Within DFT-r2SCAN, La3Cu2Sn2 in Immm is found to have an elastic constant (C11) of 82.5 GPa, an elastic constant (C12) of 33.0 GPa, an elastic constant (C13) of 51.2 GPa, an elastic constant (C22) of 110 GPa, an elastic constant (C23) of 46.9 GPa and an elastic constant (C33) of 98.0 GPa.
Pd3PtAu4 in I4/mmm was studied in DFT-r2SCAN, where its elastic constant (C11) equals 213 GPa, its elastic constant (C12) equals 157 GPa, its elastic constant (C13) equals 164 GPa, its elastic constant (C33) equals 211 GPa, its elastic constant (C44) equals 62.7 GPa and its elastic constant (C66) equals 53.0 GPa.
Ba3NiAu in C2/m was studied in r2SCAN+rVV10, where its elastic constant (C44) equals 7.2 GPa, its elastic constant (C55) equals 10.3 GPa, its elastic constant (C66) equals 5.9 GPa, its elastic constant (C15) equals 4.1 GPa, its elastic constant (C25) equals 1.8 GPa and its elastic constant (C35) equals 7.0 GPa.
Within DFT-r2SCAN, Ta3Nb4Rh in P4/mmm is found to have an elastic constant (C11) of 267 GPa, an elastic constant (C12) of 184 GPa, an elastic constant (C13) of 157 GPa, an elastic constant (C33) of 276 GPa, an elastic constant (C44) of 46.8 GPa and an elastic constant (C66) of 51.6 GPa.
BaGd2PdO5 in P4/mbm was studied in DFT-r2SCAN, where its elastic constant (C11) equals 211 GPa, its elastic constant (C12) equals 116 GPa, its elastic constant (C13) equals 85.9 GPa, its elastic constant (C33) equals 278 GPa, its elastic constant (C44) equals 60.2 GPa and its elastic constant (C66) equals 76.6 GPa.
MoN2 in P63/mmc was studied in DFT-r2SCAN, where its elastic constant (C11) equals 544 GPa, its elastic constant (C12) equals 189 GPa, its elastic constant (C13) equals 196 GPa, its elastic constant (C33) equals 1002 GPa and its elastic constant (C44) equals 218 GPa.
Within r2SCAN+rVV10, HgZnSn2Sb4 in I-4 is found to have an elastic constant (C11) of 68.1 GPa, an elastic constant (C12) of 38.1 GPa, an elastic constant (C13) of 37.6 GPa, an elastic constant (C33) of 68.2 GPa, an elastic constant (C44) of 31.1 GPa and an elastic constant (C66) of 31.1 GPa.
Mn3Fe2Ti(PO4)6 in P1 was studied in r2SCAN+U, where its elastic constant (C45) equals 0.2 GPa, its elastic constant (C46) equals -8.7 GPa and its elastic constant (C56) equals 0.3 GPa.